Compound  Symmetry  Case  Method  Remark  Result
single Ni interstitial in amorphous SiOₓ, x = 1.75  -  charge +1, Fermi level at mid-gap, mean over cells' lowest sites  PBEsol on r²SCAN geometries  not checked against measurements; the glass is a bond-switching model  solution energy with bulk nickel as the reference state 3.50 eV; formation energy with μ_Ni set to the energy of an isolated Ni atom -1.95 eV
amorphous HfO2 with 6.7 F atoms/nm²  -  surface Hf atom (bonded to 5 O and F, and to O of the adsorbate; 3.4 Å below the adsorbate-free surface's top heavy atom) beside intact adsorbed MoO2Cl2, coverage 0.84 per nm²  r²SCAN ΔSCF on r²SCAN+rVV10 geometries  its lab check passed, but had no case like this; one small patch, and a learned potential made the glass; the surface is metastable, as it has a lower form; at best metastable, as a reacted form is lower; less sure for a transition metal in a compound  Hf 4f7/2 binding energy shift relative to the substrate peak 0.50 eV; initial-state contribution to the Hf 4f7/2 core-level shift relative to the substrate peak 0.46 eV; core-hole screening contribution to the Hf 4f7/2 BE shift relative to the substrate signal 0.04 eV
OH-terminated amorphous InGaZnO4 (6.9 OH nm⁻²)  -  band of the O-H stretch of OH bonded to Ga and In (2 modes per cell) at the reacting site before the step O-H* + O-AlCl2* → (O)2AlCl* + HCl (earlier: AlCl3 monomer binds at O-H and loses Cl as HCl), 1.2 nm² cell  r²SCAN+rVV10  not checked against measurements; one small patch, and a learned potential made the glass; other bonds also changed, which the equation doesn't show  IIR per cell (E ⊥ surface) 40 km/mol
Zr  P63/mmc  Au migration by the vacancy mechanism, on Zr's site, paired with a vacancy of Zr  r²SCAN  this method missed its lab check on differences between solutes  diffusion activation energy at the equilibrium vacancy concentration 3.06 eV; Ea for diffusion at constant cv 0.77 eV
the reaction CH2N* → CH2* + N* on Al/Cu-terminated θ-CuAl2(101)  -  -  rev-vdW-DF2  not checked against measurements; the surface itself rearranges  reaction energy for separately adsorbed reactants and products -0.40 eV
reaction Ir(cod)(Cp)* → Ir(cyclo[CCHCHCHCH])(cod)* + H* on Ir(211) precovered with 7.7 CO per nm²  -  1.82 nm² cell, cod: 1,5-cyclooctadiene  rev-vdW-DF2  the saddle has no imaginary mode on a rigid slab; the barrier may be too low, as DFT didn't follow the whole path  length of the breaking C-H bond in the transition state 1.23 Å; q_ads(TS), net Bader charge 0.44 e; ZPE(TS) − ZPE(reactant state) -0.06 eV
wurtzite AlN  -  gallium–lithium complex (GaAl–LiAl), charge -1, spin 1/2, about Cs symmetry, nucleus: Ga with 4 N at 1.92 to 1.97 Å, part of the defect, 1.93 Å from the atom with the most spin  HSE06  the isotropic part lacks core polarization  isotropic hyperfine parameter a(⁶⁹Ga) -91.0 MHz; dipolar hyperfine coupling T(⁶⁹Ga) (A∥ = A_iso + 2T) -0.51 MHz
reaction Ru(acac)2(CO)2* → Ru(acac)2(CO)* + CO* on Ru/Si-terminated CsCl-type RuSi(110)  -  acac: acetylacetonate  r²SCAN+rVV10//rev-vdW-DF2  the same calculation in rev-vdW-DF2 missed its lab check  transition-state energy relative to the adsorbed reactant 0.31 eV
reaction MoH2Cp2(g) + 13/2 H2(g) + NH3(g) → MoN(s) + 2 C2H2(g) + 6 CH4(g)  -  -  rev-vdW-DF2  this method missed its lab check, putting depositions too far uphill  ΔE_rxn (electronic) -3.08 eV; ΔrG at 200 °C, pi = 1 bar for every gas -2.58 eV; ΔrG at 300 °C, pi = 1 bar for every gas -2.65 eV; ΔrG at 400 °C, pi = 1 bar for every gas -2.70 eV
CoCp2 adsorbed on GaN(0001), with OH on three in four of the top Ga atoms and H2O on the rest  -  coverage 0.95 per nm², intact  r²SCAN+rVV10  the gap nearly closes, so it's sensitive to the cell and method; the slab has an unscreened polarization field; the surface is metastable, as it has a lower form  nearest nonbonded approach of adsorbate H to surface O 2.44 Å; largest change in Co–C bond distance upon adsorption -0.034 Å; largest C-C bond length change, adsorbed minus free molecule -0.012 Å
amorphous In-Ga-Zn oxide (In:Ga:Zn = 1:1:2)  -  O atom (bonded to 1 In, 1 Ga and 2 Zn; 3.35 Å from the defect) at an O vacancy (charge +2; the missing O was bonded to 1 Ga and 3 Zn; nearest metals Zn at 2.2 Å, Zn at 2.3 Å, Zn at 2.3 Å, Ga at 2.7 Å and Zn at 3.2 Å)  HSE06 on r²SCAN geometries  such values missed their lab check; a learned potential made the glass  ¹⁷O quadrupolar coupling constant C_Q 2.69 MHz
amorphous SiC:H with a hydrogen content of 42 at.% (simulation cell Si40C44H60)  -  reaction Si-H + H2S → Si-SH + H2 of one molecule with one Si-H bond, at one 1.49 Å bond picked for a low transition state, with the attacked Si bonded to 1 H and 3 C, and the leaving H to 1 Si  rev-vdW-DF2 on r²SCAN+rVV10 geometries  not checked against measurements; the glass is a bond-switching model  initial-state energy (molecule next to the bond) referenced to the free gas and the bare glass 0.03 eV